Q: What does PET-OMAD-S (machine-learned potential) give for Mo10B4AsP (I422) (uniaxial strain ε = -1% along [100])?
A: The energy relative to the unstrained cell is 1.164 meV/atom and the uniaxial stress, positive in tension is -3.010 GPa.

Q: What does PBEsol give for LaY3Ge2Mo2O16 (C2) (biaxial ε_∥ = +3%, (010) plane)?
A: The energy relative to the unstrained cell is 18.56 meV/atom and the mean in-plane stress, positive in tension is 7.782 GPa.

Q: What does GFN1-xTB (tight binding) give for zinc blende Si0.5Ge0.5 (F-43m) (uniaxial strain ε = -1% along [001])?
A: The energy relative to the unstrained cell is 0.558 meV/atom and the uniaxial stress, positive in tension is -0.757 GPa.

Q: What does rev-vdW-DF2 give for RuBi4Br2 (I4/m) (+3% biaxial strain in the (110) plane, other dimensions held)?
A: The energy relative to the unstrained cell is 9.147 meV/atom and the mean in-plane stress, positive in tension is 1.487 GPa.